DFT results

DFT-PBEsol predicts that trigonal Ga<sub>2</sub>AsBi (P3m1) has a bulk modulus of 53 GPa.

rigid-ion Morse (force field) predicts that cubic MgZnSc<sub>4</sub>O<sub>8</sub> (F-43m) has a bulk modulus of 163 GPa.